First-principles data

* SiTe2 in P21/c: r²SCAN+rVV10 pressure coefficient of the band gap dE_g/dP -273 meV/GPa, calculated hydrostatic deformation potential of the gap (dE_g/dlnV) 3.95 eV, calculated slope of the minimum direct gap vs. ln(V/V0) 2.03 eV, bulk modulus of elasticity 14.5 GPa